[B3LYP-D4/C-PCM with 12 explicit outer waters] [Hf(C6H4O2)(H2O)6]2+ (solvent: water), dodecahedral, singlet, ligand bound by 2 phenolic O; ligand, in any protonation state: catecholate: mean bond length from Hf to the ligand's phenolic O = 2.125 Å, mean bond length from Hf to water = 2.265 Å, number of hydrogen bonds donated to the outer waters = 9, number of hydrogen bonds accepted from the outer waters = 2